Simulation summary

Compound & System & Theory & Remark & Activation barrier (from the adsorbed state) [eV] & Transition-state energy (relative to the separated reactants) [eV] \\
\hline
methylated a-SiO$_{2}$ (SiOCH model, 2.8 Si-CH$_{3}$/nm², 1.4 OH/nm²) after the reaction O-H* + MoCl$_{5}$ → O-MoCl$_{4}$* + HCl & reaction MoCl4* + H2 → MoHCl3* + HCl, cell footprint 1.45 nm² & optB88-vdW//r²SCAN+rVV10 & not checked against measurements; from a constrained structure, not a true saddle; one patch of a glass that a learned potential made; the reference surface relaxed to a lower form; the slab may have a lower form & 0.84 & 0.79 \\